DFT results

* tetragonal MgBi2O6 in P42/mnm: r²SCAN density ρ 7.81 g/cm³, energy above the lowest-energy combination of other phases 14 meV per atom, atomisation energy per atom 3.98 eV atom⁻¹
* orthorhombic Cu10Ag13Te3I21 in Pmm2: r2SCAN+rVV10 density ρ 5.96 g/cm³, energy above the lowest-energy combination of other phases 65 meV per atom, atomisation energy per atom 2.72 eV atom⁻¹, DOS at the Fermi level 0.30 per eV per atom